Simulation summary

Ni (Fm-3m, No. 225), B_i defect, spin-polarized FM, ground-state site, coordination number 6 (Ni neighbours), B chemical potential set by α-rhombohedral B by RPBE (remark: this method missed its lab check on heats of solution) → solution energy (without zero-point energy) 0.13 eV
Re (P6<sub>3</sub>/mmc), substitutional Sn by RPBE on r²SCAN geometries (remark: not checked against measurements) → solution energy (against bulk Sn) 1.41 eV
TaN (P-6m2, No. 187), Au_i defect by r2SCAN (remark: not checked against measurements; it pushes an atom of N off its site) → solution energy (against bulk Au) 14.07 eV
Nb atom inserted into amorphous Ti38B25N37, relaxed from the largest voids, site-averaged by PBEsol on r²SCAN geometries (remark: not checked against measurements; a learned potential made the glass; the glass settled further at some sites) → solution energy (against bulk Nb) -0.92 eV
Ta2N (P-31m, No. 162), C_i defect, energetically preferred site, relative to C in diamond by RPBE on rescaled r²SCAN geometries (remark: not checked against measurements; the lowest interstitial has a host atom off its site, which may take a high barrier to reach; in the undisturbed crystal it would dissolve less, bind to vacancies more strongly and perhaps move faster) → solution energy (without zero-point energy) -0.24 eV
IrO2 (P42/mnm, No. 136), Sb_Ir defect by r2SCAN (remark: not checked against measurements) → solution energy (against bulk Sb and bulk Ir) -1.35 eV
Ta atom inserted into amorphous Al2O3, charge state +1, EF at midgap, averaged over the lowest-energy site of each cell by PBEsol on r²SCAN geometries (remark: not checked against measurements; a learned potential made the glass; this method may prefer other sites) → solution energy (against bulk Ta) 2.86 eV, solution energy (against a free Ta atom) -6.07 eV
Ti2AlN (P63/mmc, No. 194), Bi_N defect by RPBE on r²SCAN geometries (remark: not checked against measurements) → solution energy (against bulk Bi and N2) 10.72 eV
Ru2Al3 (I4/mmm, No. 139), Pt_Ru defect, chemical potentials bounded by the elemental phases or spontaneous vacancy formation, competing compounds not considered by r2SCAN (remark: not checked against measurements) → solution energy (Ru-rich, Pt from bulk Pt) -0.92 eV, solution energy (Al-rich, Pt from bulk Pt) -2.83 eV
NiSi (Pnma), Nb on Si's site, rich limits set by the pure elements or spontaneous vacancies, ignoring other compounds by RPBE on r²SCAN geometries (remark: not checked against measurements) → solution energy (Ni-rich, Nb from bulk Nb) 0.82 eV, solution energy (Si-rich, Nb from bulk Nb) 1.74 eV
Ti atom inserted into amorphous Si2N2O, defect charge 0, energetically preferred site of each cell, arithmetic mean over cells by r2SCAN (remark: not checked against measurements; a learned potential made the glass; the guest binds to a flaw of the glass in some cells; the glass settled further in some cells) → solution energy (against bulk Ti) -0.39 eV, solution energy (against a free Ti atom) -5.04 eV
Ni2Al3 (P-3m1, No. 164), Sn_Al defect, most stable of the symmetry-inequivalent sites, chemical-potential limits from the pure elements or the onset of spontaneous vacancies, other compounds neglected by optB86b-vdW on r²SCAN geometries (remark: not checked against measurements) → solution energy (Ni-rich, Sn from bulk Sn) -0.28 eV, solution energy (Al-rich, Sn from bulk Sn) 0.75 eV
Zn atom inserted into amorphous Zr2Al2O7, defect charge 0, energetically preferred site of each cell, arithmetic mean over cells by DD-PBE0 on r²SCAN geometries (remark: not checked against measurements; a learned potential made the glass; charge or spin leaves the guest in some cells) → solution energy (against a free Zn atom) 1.04 eV
ScAl (Pm-3m, No. 221), Ti_Sc defect, chemical potentials bounded by the elemental phases or spontaneous vacancy formation, competing compounds not considered by optB86b-vdW on r²SCAN geometries (remark: not checked against measurements) → solution energy (Sc-rich, Ti from bulk Ti) 0.61 eV, solution energy (Al-rich, Ti from bulk Ti) -0.34 eV
ZrB2 (P6/mmm, No. 191), Ta_Zr defect by r2SCAN (remark: not checked against measurements; may not be converged with the cell's size) → solution energy (against bulk Ta and bulk Zr) 1.01 eV
Ti3SiC2 (P63/mmc, No. 194), K_Si defect by r2SCAN (remark: not checked against measurements) → solution energy (against bulk K and bulk Si) 4.53 eV